Calculated properties

Crystal	Space group	Case	Theory	Remark	Spin density integrated over the atom's Voronoi cell [electrons]
ferroelectric orthorhombic HfO2	-	Sc replacing Hf complexed with Ta replacing Hf, charge -1, spin 1/2, about C1 symmetry, nucleus: Hf with 7 O at 2.04 to 2.25 Å, 3.51 Å from the atom with the most spin	PBEsol on HSE06 geometries	the electron may be partly the host's own	0.006
3C-SiC	F-43m	Mg replacing Si, 3C polytype, charge -1, spin 1/2, about C3v symmetry, nucleus: C with 3 Si at 1.86 Å and 1 Mg at 2.20 Å, with the most spin	r2SCAN on HSE06 geometries	-	0.524